Computed values

At the HSE06 on r²SCAN geometries level, an O atom (bonded to 4 Zn; 3.37 Å from the defect) at an O vacancy with one H 3.9 Å away (charge -1; as H on metal; the missing O was bonded to 4 Zn; the metals nearest to the vacant site are Zn at 1.6 Å, Zn at 1.8 Å, Zn at 1.9 Å, Zn at 2.1 Å and Zn at 2.9 Å) in amorphous gallium zinc oxide with an atomic Ga:Zn ratio of 1:2 (remark: such values missed their lab check; a learned potential made the glass; it may ionize in a larger cell; metals trap two of the electrons, and in HSE06 such forms are almost never as stable as charge +1) shows an oxygen-17 quadrupolar coupling C_Q of -2.64 MHz.
According to HSE06 on r²SCAN geometries, an O atom (bonded to 1 Ga and 2 Zn at 1.83 to 1.97 Å) in a-In–Ga–Zn–O with cation ratio In:Ga:Zn = 1:4:1 (sample 8, generated by quenching, no defect introduced) (remark: such values missed their lab check; a learned potential made the glass; the sign means little, as η is near 1) has an oxygen-17 quadrupolar coupling C_Q of 5.22 MHz.
At the HSE06 on r²SCAN geometries level, an O atom (neighbours Ga at 1.84 Å (which has 4 O), Zn at 1.87 Å (4 O), In at 2.19 Å (6 O); 2.65 Å from the defect) at an O vacancy (charge +2; the missing O was bonded to 2 In and 1 Zn; nearest metals In at 2.3 Å, In at 2.5 Å, Zn at 2.8 Å, Ga at 2.9 Å and Ga at 3.0 Å) in a-In–Ga–Zn–O with cation ratio In:Ga:Zn = 2:1:3 (remark: such values missed their lab check; a learned potential made the glass) shows an oxygen-17 quadrupolar coupling C_Q of 5.35 MHz and an electric-field-gradient (EFG) asymmetry η of 0.59.
At the HSE06 on r²SCAN geometries level, an O atom (bonded to 2 Ga and 1 Zn; 2.73 Å from the defect) at interstitial H (charge -1; as H on metal; nearest metals Zn at 1.7 Å, Zn at 1.8 Å, Ga at 3.0 Å, Ga at 3.1 Å and Ga at 3.1 Å) in amorphous gallium zinc oxide with an atomic Ga:Zn ratio of 1:1 (remark: such values missed their lab check; a learned potential made the glass; usually not the lowest form at this charge) shows an oxygen-17 quadrupolar coupling C_Q of -4.86 MHz.
According to HSE06 on r²SCAN geometries, an O atom (bonded to 4 In; 2.67 Å from the defect) at an O vacancy (charge 0; the missing O was bonded to 4 In; nearest metals In at 1.9 Å, In at 1.9 Å, In at 2.3 Å, In at 2.4 Å and In at 3.8 Å) in amorphous indium zinc oxide with an atomic In:Zn ratio of 5:1 (remark: such values missed their lab check; a learned potential made the glass; it may ionize in a larger cell) has an oxygen-17 quadrupolar coupling C_Q of -2.41 MHz.
According to HSE06 on r²SCAN geometries, an O atom (bonded to 2 In and 1 Ga at 1.85 to 2.14 Å) in amorphous indium gallium oxide with an atomic In:Ga ratio of 2:1 (sample 5, generated by quenching, no defect introduced) (remark: such values missed their lab check; a learned potential made the glass) has an oxygen-17 quadrupolar coupling C_Q of 5.73 MHz.
At the LAK on r²SCAN geometries level, an O atom (bonded to 2 In and 2 Zn; 3.30 Å from the defect) at interstitial H (charge +1; as a hydroxyl; nearest metals Ga at 2.5 Å, In at 2.7 Å, Zn at 2.7 Å, Zn at 2.7 Å and Zn at 2.9 Å) in a-In–Ga–Zn–O with cation ratio In:Ga:Zn = 1:1:2 (remark: such values missed their lab check; a learned potential made the glass) shows an oxygen-17 quadrupolar coupling C_Q of -2.34 MHz.
At the LAK on r²SCAN geometries level, an O atom (bonded to 3 In; 2.38 Å from the defect) at an O vacancy holding one H (charge -1; as H on metal; the missing O was bonded to 3 In; nearest metals In at 1.7 Å, In at 1.7 Å, In at 2.2 Å, Zn at 3.1 Å and Zn at 3.3 Å) in amorphous InGaZnO4 of low density (4.75 g/cm³) (remark: such values missed their lab check; a learned potential made the glass; it may ionize in a larger cell; metals trap two of the electrons, and in HSE06 such forms are almost never as stable as charge +1) shows an oxygen-17 quadrupolar coupling C_Q of 3.56 MHz.
At the r2SCAN meta-GGA level, an O atom (bonded to 2 In and 2 Zn; 3.84 Å from the defect) at an O vacancy with one H 4.0 Å away (charge -1; as H on metal; the missing O was bonded to 4 Zn; the metals nearest to the vacant site are In at 1.9 Å, Zn at 2.0 Å, Zn at 2.0 Å, Zn at 2.0 Å and In at 3.2 Å) in amorphous indium zinc oxide with an atomic In:Zn ratio of 1:5 (remark: such values missed their lab check; a learned potential made the glass; it may ionize in a larger cell; metals trap two of the electrons, and in HSE06 such forms are almost never as stable as charge +1) shows an oxygen-17 quadrupolar coupling C_Q of -2.83 MHz and an electric-field-gradient (EFG) asymmetry η of 0.40.
At the r2SCAN meta-GGA level, an O atom (bonded to 4 In; 2.87 Å from the defect) at interstitial H (charge -1; as a hydroxyl; nearest metals In at 2.3 Å, In at 2.7 Å, In at 2.7 Å, In at 2.8 Å and In at 3.1 Å) in amorphous In2O3 (remark: such values missed their lab check; a learned potential made the glass; it may ionize in a larger cell; metals trap two of the electrons, and in HSE06 such forms are almost never as stable as charge +1; includes a lasting rearrangement of the glass; the sign means little, as η is near 1) shows an oxygen-17 quadrupolar coupling C_Q of -2.06 MHz and an electric-field-gradient (EFG) asymmetry η of 0.95.
At the r2SCAN meta-GGA level, an O atom (bonded to 2 Ga and 2 Zn at 1.85 to 2.36 Å) in amorphous gallium zinc oxide with an atomic Ga:Zn ratio of 2:1 (sample 3, generated by quenching, no defect introduced) (remark: such values missed their lab check; a learned potential made the glass) shows an oxygen-17 quadrupolar coupling C_Q of -4.22 MHz and an electric-field-gradient (EFG) asymmetry η of 0.62.
According to r2SCAN meta-GGA, an O atom (bonded to 3 Ga at 1.86 to 1.96 Å) (the 3rd highest in coupling of 3 such) in amorphous gallium zinc oxide with an atomic Ga:Zn ratio of 5:1 (sample 8, generated by quenching, no defect introduced) (remark: such values missed their lab check; a learned potential made the glass) has an oxygen-17 quadrupolar coupling C_Q of 3.55 MHz and an electric-field-gradient (EFG) asymmetry η of 0.62.
At the HSE06 on r²SCAN geometries level, an O atom (bonded to 2 In and 1 Ga; 3.05 Å from the defect) at an O vacancy (charge +2; the missing O was bonded to 2 In and 1 Ga; nearest metals Ga at 2.0 Å, In at 2.1 Å, In at 2.5 Å, In at 3.0 Å and In at 3.2 Å) in amorphous In-Ga oxide (In:Ga = 1:2) (remark: such values missed their lab check; a learned potential made the glass) shows an oxygen-17 quadrupolar coupling C_Q of 6.32 MHz.
According to r2SCAN meta-GGA, an O atom (bonded to 3 Ga at 1.88 to 1.97 Å) in amorphous In-Ga oxide (In:Ga = 1:1) (defect-free, quenched sample 8) (remark: such values missed their lab check; a learned potential made the glass) has an oxygen-17 quadrupolar coupling C_Q of 5.30 MHz and an electric-field-gradient (EFG) asymmetry η of 0.56.
According to HSE06 on r²SCAN geometries, an O atom (bonded to 2 In and 1 Zn; to 2 In and 2 Zn without the defect; 1.80 Å from the defect) at interstitial H (charge +1; as a hydroxyl; nearest metals In at 2.7 Å, Zn at 2.9 Å, In at 3.0 Å, Zn at 3.0 Å and In at 3.0 Å) in a-In–Ga–Zn–O with cation ratio In:Ga:Zn = 2:2:1 (remark: such values missed their lab check; a learned potential made the glass; includes a lasting rearrangement of the glass) has an oxygen-17 quadrupolar coupling C_Q of 3.82 MHz.
According to LAK on r²SCAN geometries, an O atom (bonded to 4 Zn; 2.86 Å from the defect) at an O vacancy with one H 2.3 Å away (charge -1; as H on metal; the missing O was bonded to 2 Ga and 1 Zn; the metals nearest to the vacant site are Ga at 1.6 Å, Ga at 1.8 Å, Zn at 2.5 Å, Zn at 2.9 Å and Zn at 3.3 Å) in amorphous Ga-Zn oxide (Ga:Zn = 1:5) (remark: such values missed their lab check; a learned potential made the glass; metals trap two of the electrons, and in HSE06 such forms are almost never as stable as charge +1; the sign means little, as η is near 1) has an oxygen-17 quadrupolar coupling C_Q of 1.24 MHz.